Relaxed structures from a DFT study of these cases:
- bis(ethylcyclopentadienyl)ruthenium adsorbed on a full inhibitor layer of butanethiol (bound by BuSH → C4H9S* + ½ H2; 6.1 per nm²) on bare W(110)
- the reaction Ru(EtCp)2 → C14H17Ru* + H* (by C-H scission; Ru(EtCp)2 = bis(ethylcyclopentadienyl)ruthenium) at a full inhibitor layer of butanethiol (bound by BuSH → C4H9S* + ½ H2; 6.1 per nm²) on bare W(110)
- the reaction [C4H9S]* + Ru(EtCp)2 → EtCp* + [C4H9S]Ru(EtCp) (Ru(EtCp)2 = bis(ethylcyclopentadienyl)ruthenium) at a full inhibitor layer of butanethiol (bound by BuSH → C4H9S* + ½ H2; 6.1 per nm²) on bare W(110)
- the reaction Ru(EtCp)2 → Ru(EtCp)* + EtCp* (Ru(EtCp)2 = bis(ethylcyclopentadienyl)ruthenium) at a full inhibitor layer of butanethiol (bound by BuSH → C4H9S* + ½ H2; 6.1 per nm²) on bare W(110)
- bis(ethylcyclopentadienyl)ruthenium adsorbed on a full inhibitor layer of butanethiol (bound by BuSH → C4H9S* + ½ H2; 6.1 per nm²), less one molecule per cell, on bare W(110)
- the reaction Ru(EtCp)2 → C14H17Ru* + H* (by C-H scission; Ru(EtCp)2 = bis(ethylcyclopentadienyl)ruthenium) at a full inhibitor layer of butanethiol (bound by BuSH → C4H9S* + ½ H2; 6.1 per nm²), less one molecule per cell, on bare W(110)
- the reaction Ru(EtCp)2 → Ru(EtCp)* + EtCp* (Ru(EtCp)2 = bis(ethylcyclopentadienyl)ruthenium) at a full inhibitor layer of butanethiol (bound by BuSH → C4H9S* + ½ H2; 6.1 per nm²), less one molecule per cell, on bare W(110)
- the reaction [C4H9S]* + Ru(EtCp)2 → EtCp* + [C4H9S]Ru(EtCp) (Ru(EtCp)2 = bis(ethylcyclopentadienyl)ruthenium) at a full inhibitor layer of butanethiol (bound by BuSH → C4H9S* + ½ H2; 6.1 per nm²), less one molecule per cell, on bare W(110)

They can include metastable forms and reference structures, such as a clean host or a free molecule. Learned potentials proposed many of the starting structures, and made any amorphous part.

A slab (C50H99RuS9W84), relaxed in r2SCAN+rVV10 with the first 42 atoms held:
243
Lattice="12.9382 0 0 -5.9863 11.47 0 0 0 35" pbc="T T F"
W 3.862 0.273 6
W 11.586 0.819 6
W 6.373 1.365 6
W 1.159 1.912 6
W 8.883 2.458 6
W 3.669 3.004 6
W -1.545 3.55 6
W 6.179 4.096 6
W 0.965 4.643 6
W 8.69 5.189 6
W 3.476 5.735 6
W -1.738 6.281 6
W 5.986 6.827 6
W 0.772 7.374 6
W 8.497 7.92 6
W 3.283 8.466 6
W -1.931 9.012 6
W 5.793 9.558 6
W 0.579 10.104 6
W -4.635 10.651 6
W 3.09 11.197 6
W 0 0 8.235
W 7.724 0.546 8.235
W 2.51 1.092 8.235
W 10.235 1.639 8.235
W 5.021 2.185 8.235
W -0.193 2.731 8.235
W 7.531 3.277 8.235
W 2.317 3.823 8.235
W 10.042 4.37 8.235
W 4.828 4.916 8.235
W -0.386 5.462 8.235
W 7.338 6.008 8.235
W 2.124 6.554 8.235
W -3.09 7.101 8.235
W 4.635 7.647 8.235
W -0.579 8.193 8.235
W 7.145 8.739 8.235
W 1.931 9.285 8.235
W -3.283 9.832 8.235
W 4.441 10.378 8.235
W -0.772 10.924 8.235
W 3.857 0.275 10.45
W 8.878 2.466 10.449
W 3.684 2.997 10.444
W -4.624 10.651 10.446
W 11.589 0.819 10.484
W 6.382 1.354 10.452
W 1.164 1.912 10.494
W -1.545 3.557 10.499
W 6.17 4.102 10.458
W 0.971 4.639 10.492
W 8.692 5.186 10.458
W 3.472 5.74 10.504
W -1.75 6.287 10.453
W 5.988 6.83 10.477
W 0.752 7.361 10.484
W 8.489 7.92 10.455
W 3.276 8.449 10.473
W -1.925 9.011 10.453
W 5.792 9.562 10.495
W 0.577 10.097 10.465
W 3.104 11.205 10.49
W 7.713 0.551 12.618
W 2.517 1.098 12.623
W 5.018 2.167 12.637
W -0.206 2.708 12.612
W 7.523 3.266 12.628
W 10.037 4.367 12.627
W 4.85 4.898 12.625
W -3.098 7.096 12.625
W -0.592 8.203 12.635
W 7.16 8.744 12.613
W -3.278 9.822 12.633
W 4.391 10.29 12.629
W -0.789 10.925 12.642
W 2.348 3.784 12.738
W 7.338 5.995 12.659
W 2.117 6.605 12.677
W 1.887 9.289 12.665
W 10.198 1.636 12.768
W -0.429 5.479 12.777
W 4.637 7.612 12.802
W -5.962 11.434 12.757
S 11.248 0.234 14.436
S 9.052 3.053 14.52
S 0.667 4.103 14.451
S -1.566 6.879 14.523
S 6.58 7.363 14.536
S 0.795 10.634 14.482
S -4.138 11.101 14.521
S 4.245 3.433 14.556
S 3.332 6.804 14.754
H 3.709 0.575 15.731
H 6.877 1.235 15.729
H 2.483 8.896 15.711
H 6.253 4 15.755
H 9.095 5.108 15.785
H 8.459 8.177 15.813
H -1.409 8.922 15.799
C 7.262 0.234 15.95
H 8.355 0.269 15.949
H 10.637 4.241 15.926
C 2.645 0.513 15.976
H 2.237 1.529 15.984
C 5.197 4.144 16.003
C 9.55 4.131 15.976
H 4.974 5.213 16.01
C -1.023 7.916 15.991
H 0.07 7.952 15.953
C 3.211 8.147 16.031
C 7.383 8.178 16.01
H 4.199 8.619 16.038
H 7.035 9.215 16.007
H -0.173 0.932 16.121
C 11.677 0.85 16.137
H 11.253 1.855 16.167
C 1.052 4.684 16.18
H 2.141 4.764 16.192
H 0.636 5.691 16.214
H 0.933 2.805 17.228
H 7.99 3.394 17.249
H 7.393 6.42 17.244
H -2.647 7.289 17.245
H -3.161 10.232 17.204
H 5.615 10.453 17.208
H -0.384 11.114 17.176
C 0.712 11.123 17.231
H 4.113 11.354 17.237
H 5.117 2.425 17.294
H 3.682 3.423 17.345
C 4.777 3.467 17.293
C 9.08 3.504 17.274
H -0.557 3.732 17.255
C 0.534 3.822 17.309
C -1.551 7.321 17.281
H 5.911 7.347 17.333
C 7.003 7.445 17.282
H 1.016 10.072 17.318
C -3.618 11.229 17.261
C 5.202 11.465 17.284
H 9.476 2.484 17.361
H -1.227 6.276 17.367
H 1.818 7.279 17.429
C 2.885 7.523 17.38
H -4.697 11.054 17.362
H 3.41 6.563 17.465
H 3.955 0.65 18.413
H 6.823 1.456 18.406
H 9.076 5.326 18.421
H -1.433 9.135 18.434
C 7.153 0.413 18.473
C 2.875 0.495 18.498
H 8.249 0.454 18.484
H 2.436 1.5 18.522
C 5.302 4.195 18.528
H 6.391 4.289 18.463
C 9.492 4.315 18.499
H 10.58 4.445 18.495
H 4.919 5.222 18.524
C -1.095 8.096 18.514
H 0.001 8.143 18.523
C 7.504 8.15 18.539
H 8.594 8.256 18.488
H 4.344 8.597 18.528
H 2.77 9.357 18.521
C 11.592 0.632 18.613
H 11.229 1.666 18.634
C 3.27 8.383 18.578
H 7.11 9.173 18.556
H -0.253 0.703 18.658
C 0.939 4.432 18.653
H 2.031 4.525 18.686
H 0.556 5.457 18.708
C 4.917 3.505 19.829
C 9.059 3.675 19.811
H 7.508 6.41 19.841
H -2.683 7.446 19.849
C 7.108 7.427 19.82
C -1.591 7.484 19.818
H -2.983 10.236 19.809
C -3.43 11.234 19.797
H -0.427 11.246 19.809
C 0.666 11.255 19.768
H 3.992 11.293 19.804
C 5.083 11.356 19.832
H 5.317 2.487 19.868
H 0.85 2.619 19.85
H 9.494 2.676 19.926
H 3.83 3.428 19.927
H -0.639 3.563 19.869
C 0.452 3.638 19.858
H 7.973 3.561 19.859
H -1.226 6.459 19.936
H 3.405 6.707 19.945
H 6.02 7.35 19.905
C 2.938 7.696 19.897
H 1.002 10.217 19.85
H 5.47 10.334 19.875
H -4.51 11.107 19.923
H 1.859 7.549 20.005
H 7.017 0.32 20.648
H 2.933 0.31 20.665
H 5.293 4.048 20.7
H 9.366 4.277 20.669
H 7.475 7.949 20.707
H -1.252 8.059 20.683
H 11.348 0.39 20.76
H 0.763 4.11 20.792
H 3.281 8.269 20.759
H 3.089 10.43 21.612
H 6.874 2.305 21.899
H 4.507 1.91 22.169
H 0.538 9.965 22.354
H 9.478 2.629 22.501
C 2.735 10.305 22.622
H 4.857 0.316 22.836
C 7.3 2.284 22.89
C 1.384 10.066 23.017
C 4.409 1.287 23.06
H 3.344 1.144 23.248
C 8.681 2.461 23.208
C 3.534 10.35 23.804
H 4.6 10.508 23.843
Ru 8.046 0.484 23.877
C 6.572 2.088 24.109
C 5.092 1.929 24.262
H 4.649 2.917 24.443
C 1.333 9.964 24.443
C 8.819 2.381 24.626
H -0.763 10.031 24.726
C 2.672 10.142 24.924
H 4.895 1.339 25.162
C 7.523 2.153 25.178
H 9.739 2.481 25.181
C 0.115 9.64 25.249
H -0.009 8.55 25.273
H 2.981 10.119 25.957
H 7.29 2.058 26.228
C 0.149 10.172 26.675
H 0.282 11.255 26.677
H 0.973 9.736 27.242
H -0.776 9.935 27.202

A slab (C50H99RuS9W84), relaxed in r2SCAN+rVV10 with the first 42 atoms held:
243
Lattice="12.9382 0 0 -5.9863 11.47 0 0 0 35" pbc="T T F"
W 3.862 0.273 6
W 11.586 0.819 6
W 6.373 1.365 6
W 1.159 1.912 6
W 8.883 2.458 6
W 3.669 3.004 6
W -1.545 3.55 6
W 6.179 4.096 6
W 0.965 4.643 6
W 8.69 5.189 6
W 3.476 5.735 6
W -1.738 6.281 6
W 5.986 6.827 6
W 0.772 7.374 6
W 8.497 7.92 6
W 3.283 8.466 6
W -1.931 9.012 6
W 5.793 9.558 6
W 0.579 10.104 6
W -4.635 10.651 6
W 3.09 11.197 6
W 0 0 8.235
W 7.724 0.546 8.235
W 2.51 1.092 8.235
W 10.235 1.639 8.235
W 5.021 2.185 8.235
W -0.193 2.731 8.235
W 7.531 3.277 8.235
W 2.317 3.823 8.235
W 10.042 4.37 8.235
W 4.828 4.916 8.235
W -0.386 5.462 8.235
W 7.338 6.008 8.235
W 2.124 6.554 8.235
W -3.09 7.101 8.235
W 4.635 7.647 8.235
W -0.579 8.193 8.235
W 7.145 8.739 8.235
W 1.931 9.285 8.235
W -3.283 9.832 8.235
W 4.441 10.378 8.235
W -0.772 10.924 8.235
W 3.857 0.275 10.449
W 8.878 2.466 10.449
W 3.684 2.997 10.444
W -4.624 10.651 10.446
W 11.589 0.819 10.484
W 6.382 1.354 10.452
W 1.164 1.912 10.493
W -1.545 3.557 10.499
W 6.17 4.102 10.458
W 0.971 4.639 10.492
W 8.692 5.186 10.458
W 3.472 5.739 10.504
W -1.75 6.288 10.453
W 5.988 6.83 10.477
W 0.751 7.362 10.484
W 8.489 7.92 10.455
W 3.276 8.449 10.474
W -1.925 9.011 10.452
W 5.793 9.562 10.495
W 0.577 10.097 10.465
W 3.103 11.205 10.49
W 7.713 0.552 12.617
W 2.517 1.099 12.622
W 5.018 2.167 12.637
W -0.206 2.709 12.611
W 7.523 3.266 12.629
W 10.037 4.368 12.626
W 4.851 4.898 12.625
W -3.098 7.097 12.625
W -0.593 8.203 12.635
W 7.159 8.744 12.613
W -3.278 9.822 12.632
W 4.391 10.289 12.629
W -0.789 10.925 12.642
W 2.347 3.784 12.739
W 7.339 5.995 12.659
W 2.117 6.604 12.676
W 1.886 9.289 12.665
W 10.197 1.636 12.769
W -0.429 5.479 12.778
W 4.636 7.612 12.802
W -5.963 11.434 12.758
S 11.246 0.23 14.434
S 9.056 3.058 14.522
S 0.665 4.102 14.45
S -1.567 6.879 14.525
S 6.581 7.363 14.538
S 0.793 10.638 14.482
S -4.137 11.102 14.52
S 4.243 3.431 14.555
S 3.332 6.795 14.753
H 3.716 0.56 15.729
H 6.866 1.253 15.706
H 2.451 8.867 15.721
H 6.255 3.956 15.764
H 9.106 5.114 15.786
H 8.469 8.149 15.816
H -1.389 8.935 15.783
C 7.259 0.258 15.936
H 8.352 0.3 15.932
H 10.647 4.245 15.923
H 0.078 7.949 15.949
C 2.651 0.508 15.974
H 2.252 1.526 15.982
C 5.202 4.141 15.999
C 9.56 4.137 15.977
H 5.016 5.217 15.987
C -1.015 7.927 15.985
C 3.198 8.134 16.033
C 7.392 8.174 16.01
H 4.175 8.628 16.031
H 7.067 9.217 15.998
C 11.661 0.83 16.145
H -0.191 0.925 16.136
H 11.224 1.829 16.184
C 1.024 4.69 16.183
H 2.108 4.816 16.195
H 0.564 5.678 16.222
H 0.989 2.805 17.224
H -0.544 3.658 17.246
H -2.648 7.343 17.249
H -3.179 10.221 17.197
H 5.622 10.423 17.198
H -0.378 11.139 17.174
C 0.718 11.156 17.224
H 4.103 11.294 17.22
H 5.03 2.439 17.303
H 8.003 3.402 17.254
H 3.651 3.516 17.346
C 4.747 3.499 17.294
C 9.093 3.514 17.278
C 0.54 3.801 17.306
H 7.354 6.422 17.251
C -1.552 7.351 17.281
H 5.897 7.388 17.333
C 6.992 7.457 17.284
H 1.029 10.109 17.322
C -3.619 11.224 17.259
C 5.189 11.426 17.28
H 9.49 2.495 17.367
H -1.251 6.3 17.372
H 1.839 7.214 17.432
C 2.896 7.502 17.383
H -4.7 11.068 17.363
H 3.46 6.564 17.474
H 3.976 0.608 18.409
H 6.806 1.499 18.387
H 9.083 5.338 18.423
H -1.391 9.169 18.423
C 2.892 0.477 18.496
C 7.158 0.464 18.456
H 8.253 0.527 18.454
H 2.477 1.492 18.522
C 5.312 4.205 18.523
H 6.405 4.234 18.46
C 9.504 4.329 18.501
H 10.592 4.463 18.494
H 4.99 5.253 18.513
C -1.073 8.124 18.507
H 0.023 8.149 18.509
C 7.509 8.152 18.539
H 8.601 8.231 18.489
H 4.309 8.636 18.53
H 2.712 9.343 18.499
C 11.553 0.588 18.619
H 11.164 1.612 18.645
C 3.243 8.387 18.574
H 7.142 9.186 18.553
H -0.294 0.688 18.672
C 0.907 4.424 18.655
H 1.992 4.575 18.694
H 0.47 5.428 18.712
H 0.908 2.604 19.843
C 4.885 3.546 19.828
C 9.078 3.688 19.816
H 7.466 6.415 19.843
C 7.095 7.443 19.822
C -1.574 7.529 19.817
H -3.001 10.214 19.802
H 1.055 10.273 19.844
C -3.428 11.221 19.792
H 3.968 11.189 19.793
H -0.391 11.28 19.822
C 0.702 11.306 19.761
C 5.056 11.29 19.83
H 5.225 2.507 19.871
H 9.522 2.694 19.933
H -0.629 3.466 19.856
H 3.795 3.534 19.925
C 0.456 3.6 19.853
H 7.993 3.564 19.867
H -1.231 6.498 19.938
H 6.005 7.398 19.909
H -2.666 7.515 19.856
C 2.921 7.712 19.901
H 5.477 10.282 19.873
H -4.509 11.115 19.919
H 3.437 6.75 19.981
H 1.849 7.513 19.993
H 7.058 0.38 20.633
H 2.947 0.286 20.662
H 5.292 4.071 20.697
H 9.382 4.296 20.671
H 7.479 7.955 20.707
H -1.217 8.101 20.677
H 11.299 0.331 20.761
H 0.736 4.083 20.791
H 3.218 8.321 20.757
H 3.059 10.462 21.785
H 6.708 2.315 21.895
H 4.319 2.017 22.12
H 0.435 10.044 22.271
H 9.301 2.629 22.547
H 4.662 0.413 22.767
C 2.604 10.338 22.755
C 7.11 2.319 22.896
C 4.208 1.379 22.999
C 1.215 10.124 23.015
H 3.14 1.23 23.166
C 8.486 2.491 23.241
Ru 7.818 0.533 23.927
C 3.28 10.38 24.012
C 6.354 2.15 24.103
C 4.869 2.004 24.222
H 4.338 10.537 24.159
H 4.43 2.993 24.403
C 1.02 10.032 24.43
H -1.091 10.172 24.524
C 8.594 2.431 24.663
C 2.307 10.194 25.042
H 4.646 1.408 25.112
H -0.444 8.653 25.102
C -0.279 9.738 25.114
C 7.282 2.221 25.191
H 9.504 2.517 25.237
H 2.508 10.189 26.103
H 7.028 2.129 26.237
C -0.354 10.24 26.55
H -0.154 11.313 26.592
H -1.34 10.053 26.978
H 0.381 9.741 27.185

A slab (C46H90RuS8W84), relaxed in r2SCAN+rVV10 with the first 42 atoms held:
229
Lattice="12.9382 0 0 -5.9863 11.47 0 0 0 35" pbc="T T F"
W 3.862 0.273 6
W 11.586 0.819 6
W 6.373 1.365 6
W 1.159 1.912 6
W 8.883 2.458 6
W 3.669 3.004 6
W -1.545 3.55 6
W 6.179 4.096 6
W 0.965 4.643 6
W 8.69 5.189 6
W 3.476 5.735 6
W -1.738 6.281 6
W 5.986 6.827 6
W 0.772 7.374 6
W 8.497 7.92 6
W 3.283 8.466 6
W -1.931 9.012 6
W 5.793 9.558 6
W 0.579 10.104 6
W -4.635 10.651 6
W 3.09 11.197 6
W 0 0 8.235
W 7.724 0.546 8.235
W 2.51 1.092 8.235
W 10.235 1.639 8.235
W 5.021 2.185 8.235
W -0.193 2.731 8.235
W 7.531 3.277 8.235
W 2.317 3.823 8.235
W 10.042 4.37 8.235
W 4.828 4.916 8.235
W -0.386 5.462 8.235
W 7.338 6.008 8.235
W 2.124 6.554 8.235
W -3.09 7.101 8.235
W 4.635 7.647 8.235
W -0.579 8.193 8.235
W 7.145 8.739 8.235
W 1.931 9.285 8.235
W -3.283 9.832 8.235
W 4.441 10.378 8.235
W -0.772 10.924 8.235
W 3.858 0.275 10.455
W 11.583 0.815 10.485
W 6.376 1.357 10.46
W 1.167 1.913 10.489
W 8.883 2.465 10.465
W 3.683 3.003 10.458
W -1.547 3.559 10.488
W 6.171 4.101 10.46
W 0.958 4.629 10.48
W 8.693 5.185 10.454
W 3.465 5.727 10.496
W -1.745 6.292 10.457
W 5.982 6.825 10.465
W 0.771 7.361 10.496
W 8.487 7.919 10.459
W 3.278 8.458 10.452
W -1.923 9.007 10.46
W 5.8 9.566 10.486
W 0.579 10.1 10.465
W -4.628 10.654 10.465
W 3.093 11.206 10.485
W 7.712 0.555 12.616
W 2.514 1.083 12.622
W 5.018 2.171 12.646
W -0.226 2.675 12.603
W 7.515 3.269 12.646
W 10.032 4.367 12.623
W 4.826 4.928 12.649
W 7.337 5.994 12.647
W 2.163 6.62 12.615
W -3.101 7.091 12.644
W -0.567 8.198 12.646
W 7.158 8.731 12.616
W -3.281 9.813 12.645
W 4.413 10.329 12.622
W -0.783 10.917 12.649
W 4.632 7.626 12.688
W 1.914 9.274 12.689
W 10.211 1.628 12.767
W 2.34 3.802 12.77
W -0.415 5.471 12.768
W 6.954 11.443 12.774
S 0.575 4.001 14.406
S 11.166 0.132 14.509
S 4.122 3.467 14.529
S -1.541 6.895 14.523
S 6.376 7.264 14.49
S 0.792 10.655 14.491
S -4.115 11.12 14.547
S 9.051 3.153 14.555
H 6.639 1.257 15.704
H 8.823 5.248 15.735
H 8.285 8.107 15.684
H 3.801 0.452 15.758
H 5.851 4.589 15.793
H -1.395 8.957 15.771
H 4.587 8.954 15.825
H 3.108 9.849 15.843
C 7.175 0.33 15.93
H 8.247 0.536 15.891
C 7.218 8.145 15.921
H 6.898 9.189 15.892
C 2.731 0.499 15.985
H 2.423 1.548 15.969
C 9.363 4.329 15.984
C 4.792 4.417 16.006
H 10.433 4.552 15.986
H 4.272 5.379 16
C -1.023 7.95 15.987
H 0.07 7.969 15.974
C 0.581 4.007 16.25
C 4.844 11.036 16.27
C 4.063 9.746 16.368
H 0.241 1.895 16.453
H -1.219 2.854 16.486
H 1.636 3.997 16.536
H 0.147 4.967 16.54
H 10.312 0.409 16.735
H 5.837 10.958 16.723
C -0.18 2.833 16.833
H 5.093 2.67 17.213
H 7.817 3.543 17.249
H 7.251 6.439 17.22
H -2.683 7.32 17.188
C 6.877 7.47 17.233
H -3.304 10.227 17.235
H -0.321 11.021 17.239
C 0.765 11.172 17.242
C 4.573 3.633 17.284
C 8.904 3.692 17.281
H 3.561 7.211 17.319
C -1.591 7.38 17.27
H 5.789 7.393 17.338
H 1.206 10.173 17.332
C -3.626 11.275 17.28
H 9.339 2.687 17.365
H 3.509 3.39 17.393
H -1.244 6.349 17.405
H 2.058 8.111 17.384
H -4.719 11.248 17.377
C 3.818 9.307 17.811
C 3.035 8 17.863
H 8.541 8.258 18.349
H 4.776 9.19 18.33
H 4.047 0.518 18.418
C 7.156 0.543 18.449
H 8.238 0.721 18.414
H 6.693 1.532 18.374
C -0.118 2.869 18.357
H 6.096 4.649 18.42
H 8.883 5.521 18.419
C 7.45 8.215 18.434
H -1.578 9.223 18.382
H 7.112 9.258 18.402
H 3.277 10.091 18.353
C 2.955 0.483 18.511
H 2.629 1.528 18.531
C 5.039 4.385 18.529
C 9.29 4.508 18.51
H 10.378 4.628 18.529
C -1.208 8.198 18.499
H -0.116 8.279 18.549
H 4.501 5.338 18.595
H 12.478 0.756 18.719
H 11.013 1.734 18.737
H 0.933 2.851 18.665
H -0.509 3.827 18.718
H 2.873 7.658 18.889
C -0.87 1.724 19.02
H 5.406 2.653 19.79
C 4.832 3.583 19.809
H 7.736 3.777 19.842
C 8.824 3.877 19.816
H 7.385 6.551 19.833
H -2.829 7.496 19.764
C -1.74 7.589 19.789
C 7.048 7.589 19.761
H -3.085 10.23 19.834
H -0.272 11.165 19.839
C -3.422 11.27 19.815
C 0.802 11.358 19.774
H 9.248 2.877 19.941
H 3.782 3.313 19.942
H 5.96 7.585 19.874
H 1.313 10.397 19.884
H -4.508 11.263 19.942
H -1.326 6.591 19.952
H -0.815 1.79 20.109
H 2.661 5.337 20.369
H 7.068 0.515 20.623
H 1.027 8.141 20.586
H 7.47 8.136 20.607
H 2.999 0.309 20.678
H 5.139 4.152 20.69
H 9.126 4.477 20.678
H -1.478 8.199 20.658
H 1.385 3.023 20.946
C 1.781 5.231 20.988
C 1.104 4.008 21.287
H 2.526 7.859 21.443
C 1.439 7.758 21.528
C 1.096 6.306 21.642
H 4.477 6.522 21.836
C -0.013 4.32 22.12
C -0.014 5.732 22.343
H -0.726 3.615 22.52
H 5.686 7.654 22.463
H 1.261 9.648 22.572
H 5.886 5.923 22.712
C 5.149 6.729 22.673
H -0.162 8.621 22.716
C 0.929 8.614 22.68
H -0.735 6.273 22.936
Ru 1.829 4.885 23.138
H 4.591 3.946 23.255
H 1.29 8.229 23.636
C 3.783 4.281 23.887
H 3.719 7.716 23.948
C 4.368 6.836 23.975
H 2.703 2.374 24.348
C 3.533 5.634 24.288
C 2.782 3.443 24.467
H 5.068 7.003 24.803
C 2.366 5.617 25.118
C 1.904 4.271 25.229
H 1.919 6.482 25.586
H 1.044 3.939 25.789

A slab (C46H90RuS8W84), relaxed in r2SCAN+rVV10 with the first 42 atoms held:
229
Lattice="12.9382 0 0 -5.9863 11.47 0 0 0 35" pbc="T T F"
W 3.862 0.273 6
W 11.586 0.819 6
W 6.373 1.365 6
W 1.159 1.912 6
W 8.883 2.458 6
W 3.669 3.004 6
W -1.545 3.55 6
W 6.179 4.096 6
W 0.965 4.643 6
W 8.69 5.189 6
W 3.476 5.735 6
W -1.738 6.281 6
W 5.986 6.827 6
W 0.772 7.374 6
W 8.497 7.92 6
W 3.283 8.466 6
W -1.931 9.012 6
W 5.793 9.558 6
W 0.579 10.104 6
W -4.635 10.651 6
W 3.09 11.197 6
W 0 0 8.235
W 7.724 0.546 8.235
W 2.51 1.092 8.235
W 10.235 1.639 8.235
W 5.021 2.185 8.235
W -0.193 2.731 8.235
W 7.531 3.277 8.235
W 2.317 3.823 8.235
W 10.042 4.37 8.235
W 4.828 4.916 8.235
W -0.386 5.462 8.235
W 7.338 6.008 8.235
W 2.124 6.554 8.235
W -3.09 7.101 8.235
W 4.635 7.647 8.235
W -0.579 8.193 8.235
W 7.145 8.739 8.235
W 1.931 9.285 8.235
W -3.283 9.832 8.235
W 4.441 10.378 8.235
W -0.772 10.924 8.235
W 3.858 0.275 10.456
W 11.583 0.814 10.485
W 6.376 1.357 10.46
W 1.168 1.913 10.488
W 8.883 2.465 10.465
W 3.683 3.003 10.459
W -1.548 3.559 10.488
W 6.171 4.101 10.46
W 0.958 4.63 10.481
W 8.693 5.186 10.455
W 3.466 5.727 10.496
W -1.745 6.293 10.458
W 5.982 6.825 10.465
W 0.771 7.361 10.496
W 8.487 7.92 10.459
W 3.279 8.458 10.452
W -1.923 9.008 10.461
W 5.8 9.566 10.485
W 0.58 10.101 10.465
W -4.628 10.654 10.465
W 3.093 11.206 10.485
W 7.712 0.555 12.616
W 2.515 1.084 12.622
W 5.017 2.172 12.647
W -0.226 2.676 12.603
W 7.514 3.269 12.645
W 10.032 4.369 12.621
W 4.826 4.929 12.648
W 7.337 5.995 12.647
W 2.164 6.619 12.614
W -3.101 7.091 12.644
W -0.567 8.198 12.646
W 7.158 8.732 12.615
W -3.282 9.814 12.646
W 4.412 10.328 12.621
W -0.783 10.917 12.65
W 4.633 7.626 12.688
W 1.914 9.274 12.69
W 10.211 1.628 12.769
W 2.338 3.803 12.771
W -0.413 5.471 12.77
W 6.953 11.444 12.773
S 0.574 3.996 14.41
S 11.167 0.128 14.507
S 4.126 3.468 14.531
S -1.542 6.899 14.524
S 6.384 7.27 14.49
S 0.795 10.655 14.491
S 9.055 3.147 14.55
S -4.113 11.126 14.551
H 6.636 1.248 15.719
H 8.85 5.239 15.738
H 8.301 8.115 15.671
H 3.812 0.432 15.761
H 5.877 4.575 15.778
H 4.598 8.95 15.829
H -1.435 8.96 15.772
C 7.184 0.325 15.933
H 8.254 0.543 15.883
C 7.236 8.148 15.918
H 6.912 9.191 15.896
H 3.118 9.844 15.859
C 2.743 0.507 15.984
H 2.458 1.561 15.954
C 9.386 4.317 15.981
C 4.817 4.423 15.998
H 10.458 4.533 15.975
H 4.312 5.393 15.985
C -1.038 7.963 15.986
H 0.054 8.008 15.97
C 0.588 3.977 16.255
C 4.857 11.033 16.27
H 0.22 1.866 16.419
C 4.077 9.742 16.376
H -1.224 2.846 16.51
H 1.645 3.956 16.534
H 0.163 4.937 16.561
H 10.327 0.406 16.739
H 5.853 10.955 16.715
C -0.177 2.801 16.83
H 5.087 2.678 17.217
H 7.288 6.438 17.21
H -2.677 7.27 17.181
C 6.908 7.466 17.229
H -3.377 10.242 17.237
H -0.287 10.976 17.243
C 0.795 11.153 17.243
H 7.843 3.54 17.254
C 4.59 3.654 17.284
C 8.931 3.678 17.278
H 3.579 7.212 17.336
C -1.588 7.377 17.269
H 5.822 7.383 17.341
H 1.259 10.165 17.327
C -3.633 11.308 17.286
H 9.357 2.67 17.356
H 3.522 3.439 17.404
H -1.198 6.362 17.413
H 2.077 8.112 17.437
H -4.723 11.349 17.404
C 3.85 9.308 17.822
C 3.066 8.002 17.892
H 8.575 8.252 18.344
H 4.814 9.192 18.329
H 4.104 0.41 18.403
H 8.247 0.733 18.414
H 6.683 1.506 18.385
C -0.077 2.805 18.352
H 6.146 4.646 18.398
H 8.945 5.509 18.412
C 7.484 8.209 18.431
H -1.673 9.221 18.375
H 7.146 9.252 18.405
H 3.317 10.095 18.369
C 3.015 0.477 18.504
C 7.171 0.527 18.452
H 2.788 1.547 18.514
C 5.084 4.405 18.519
C 9.333 4.489 18.507
H 10.424 4.589 18.525
C -1.25 8.218 18.496
H -0.163 8.356 18.548
H 0.977 2.72 18.634
H 4.567 5.37 18.583
H 12.402 0.711 18.703
H -0.403 3.778 18.739
H 10.999 1.774 18.762
H 2.928 7.661 18.921
C -0.88 1.698 19.02
H 5.43 2.677 19.792
C 4.874 3.618 19.807
H 7.764 3.792 19.838
C 8.854 3.872 19.814
H 7.427 6.538 19.822
H -2.834 7.433 19.759
C -1.752 7.586 19.787
C 7.084 7.575 19.755
H -3.189 10.248 19.843
H -0.229 11.107 19.846
C -3.414 11.318 19.819
C 0.84 11.327 19.776
H 9.258 2.865 19.946
H 5.997 7.565 19.867
H 1.375 10.378 19.879
H 3.82 3.369 19.952
H -1.286 6.611 19.953
H -4.493 11.428 19.96
H -0.798 1.751 20.108
H 2.673 5.378 20.312
H 7.095 0.487 20.627
H 0.964 8.123 20.569
H 7.503 8.119 20.605
H 3.071 0.314 20.673
H 5.199 4.189 20.68
H 9.166 4.47 20.674
H -1.526 8.211 20.654
H 1.482 3.021 20.89
C 1.81 5.239 20.946
C 1.178 3.993 21.246
H 2.473 7.889 21.422
C 1.391 7.75 21.508
C 1.099 6.286 21.615
H 4.463 6.644 21.805
C 0.063 4.263 22.094
C 0.017 5.671 22.326
H 5.59 7.861 22.425
H -0.627 3.533 22.49
C 5.121 6.9 22.639
H 1.143 9.627 22.559
H 5.913 6.15 22.677
H -0.236 8.543 22.71
C 0.854 8.581 22.666
H -0.72 6.186 22.923
Ru 1.899 4.885 23.096
H 4.716 4.095 23.186
H 1.237 8.208 23.618
C 3.892 4.375 23.823
C 4.337 6.955 23.943
H 3.639 7.797 23.921
C 3.572 5.706 24.246
H 2.929 2.405 24.27
C 2.944 3.476 24.398
H 5.027 7.157 24.772
C 2.417 5.613 25.087
C 2.03 4.242 25.18
H 1.934 6.442 25.581
H 1.201 3.854 25.751
